Q: What does DD-RSH-CAM give for zinc-blende Si0.5Ge0.5 (uniaxial strain ∥ [001]: +1.2%)?
A: The calculated smallest direct gap is 2.293 eV.

Q: What does revPBE0 give for stannite SnCdCu2Te4?
A: The calculated smallest direct gap is 1.378 eV.